{"formula": "anatase TiO2 with 1 Gd for Ti and 1 interstitial H in 16 formula units", "case": "lowest arrangement found, stress-free, space group Pm, the ideal anatase cell's axes a ≤ b", "xc": "PBEsol on r2SCAN+rVV10 geometries", "remark": "not checked against measurements", "mean Born effective charge Z*aa of Ti [e]": 6.26, "average Ti Born charge Z* parallel to b [e]": 6.31, "average Born effective charge of Ti along the c axis [e]": 5.56, "mean Born effective charge Z*aa of Gd [e]": 4.00, "average Gd Born charge Z* parallel to b [e]": 4.56, "average Born effective charge of Gd along the c axis [e]": 4.25}
{"formula": "perovskite-type CaTiO₃ in which strontium replaces 2 of the calcium atoms and zirconium replaces 2 of the titanium atoms in 8 formula units", "case": "Cc (No. 9), one stress-free SQS cell, pseudocubic setting with a ≤ b ≤ c", "xc": "PBEsol on r2SCAN+rVV10 geometries", "remark": "not checked against measurements", "mean Born effective charge Z*aa of Ti [e]": 6.35, "average Ti Born charge Z* parallel to b [e]": 6.35, "average Born effective charge of Ti along the c axis [e]": 5.55, "mean Born effective charge Z*aa of Zr [e]": 6.35, "average Zr Born charge Z* parallel to b [e]": 6.35, "average Born effective charge of Zr along the c axis [e]": 5.87}